Computed values

Within RPBE-D3//r2SCAN+rVV10, octafluorocyclobutane adsorbed on Si(100)-(2×1), with one OH and one H on each dimer, and every OH on the same side of the row (undissociated, 0.85 molecules/nm²) (remark: not checked against measurements) is found to have a ΔE_ads (negative means binding) of -0.18 eV. SiH3(NMe2) adsorbed on fluorinated monoclinic ZrO2(-111), with 18.0 F per nm² (undissociated, 0.75 molecules/nm²) was studied in ωB97M-V//r2SCAN+rVV10 (remark: not checked against measurements; the surface is metastable, as it has a lower form; a bond of the surface opens), where its ΔE_ads (negative means binding) equals -0.91 eV. HCl adsorbed on Si-terminated hexagonal MoSi2(10-11) was studied in optB88-vdW//rev-vdW-DF2 (remark: the same calculation in rev-vdW-DF2 missed its lab check; some starts fell apart, so it may be short-lived), where its binding energy to the surface (negative if bound) equals -0.29 eV. Mo(CO)6 on the pristine bixbyite Y2O3 (111) surface (undissociated, 0.52 molecules/nm²) was studied in r2SCAN+rVV10 (remark: not checked against measurements), where its ΔE_ads (negative means binding) equals -2.09 eV. Within rev-vdW-DF2//r2SCAN+rVV10, atomic Cl on OH-terminated amorphous Ta2O5 (4.7 OH nm⁻²) (coverage of 0.79 nm⁻²) (remark: not checked against measurements; one small patch, and a learned potential made the glass; the surface is metastable, as it has a lower form) is found to have a ΔE_ads (negative means binding) of -0.98 eV and an E(adsorbate/surface) − E(surface) − ½E(Cl2) of 0.43 eV. AlMe2Cl adsorbed on fluorinated monoclinic HfO2(001), with 7.6 bridging F per nm² (undissociated, 0.95 molecules/nm²) was studied in HSE06-D3//r2SCAN+rVV10 (remark: not checked against measurements; one of several forms of this termination; counts from the monomer, though the vapour can be largely dimers; the surface is metastable, as it has a lower form), where its ΔE_ads (negative means binding) equals -2.24 eV. CH3CHCH2(ads) on β-Mo2N(001) (Mo/N-term.) was studied in RPBE//rev-vdW-DF2 (remark: the same calculation in rev-vdW-DF2 missed its lab check), where its binding energy to the surface (negative if bound) equals -0.19 eV and its formation energy w.r.t. CH4(g) + H2(g) equals 2.85 eV. Within CCSD(T)-corrected RPA+rSE//r2SCAN+rVV10, acetic acid adsorbed on α-quartz SiO2(0001) with 9.7 geminal silanols per nm² (undissociated, 0.70 molecules/nm²) (remark: this method missed its lab check) is found to have a ΔE_ads (negative means binding) of -0.63 eV. SiH3Br adspecies on the Si termination of Mo3Si(110) was studied in RPBE//rev-vdW-DF2 (remark: the same calculation in rev-vdW-DF2 missed its lab check; some starts fell apart, so it may be short-lived), where its binding energy to the surface (negative if bound) equals -0.92 eV and its formation energy relative to SiH4(g), HBr(g) and H2(g) equals -1.60 eV. SiHMe3 adsorbed on hydroxylated hexagonal La2O3(0001), with 10.0 OH per nm² (undissociated, 0.83 molecules/nm²) was studied in RPBE-D3//r2SCAN+rVV10 (remark: not checked against measurements; one of several forms of this termination; the surface is metastable, as it has a lower form), where its ΔE_ads (negative means binding) equals -0.54 eV. Cu(dmap)2 adsorbed on Cu(111) (dmap: 1-dimethylamino-2-propoxide) was studied in r2SCAN+rVV10//rev-vdW-DF2 (remark: the same calculation in rev-vdW-DF2 missed its lab check), where its binding energy to the surface (negative if bound) equals -2.65 eV and its formation energy (reference states: Cu(s), CH4(g), H2O(g), NH3(g), H2(g)) equals 8.88 eV. Within ωB97M-V//r2SCAN+rVV10, Cl adatom on freestanding monolayer MoS2 (coverage of 0.72 nm⁻²) (remark: not checked against measurements) is found to have a ΔE_ads (negative means binding) of -0.46 eV and an E(adsorbate/surface) − E(surface) − ½E(Cl2) of 0.79 eV. Within rev-vdW-DF2, CH2CCHCCH adsorbed on Al/Ni-terminated NiAl(110) (remark: this method missed its lab check) is found to have a binding energy to the surface (negative if bound) of -2.97 eV and a formation energy w.r.t. CH4(g) + H2(g) of 6.40 eV. Ta(NMe2)5 adsorbed on β-Si3N4(0001) with 6.0 F and 6.0 NH per nm² (undissociated, 0.67 molecules/nm²) was studied in RPBE-D3//r2SCAN+rVV10 (remark: not checked against measurements), where its ΔE_ads (negative means binding) equals -0.66 eV. MeSH adsorbed on bare Ir(111) (undissociated, 0.98 molecules/nm²) was studied in r2SCAN+rVV10 (remark: this method missed its lab check), where its ΔE_ads (negative means binding) equals -1.61 eV. Within RPBE, HF on Ru(0001) precovered with 0.25 ML O in hcp sites, (2×2) cell (undissociated, 0.99 molecules/nm²) (remark: not checked against measurements) is found to have a ΔE_ads (negative means binding) of -0.16 eV.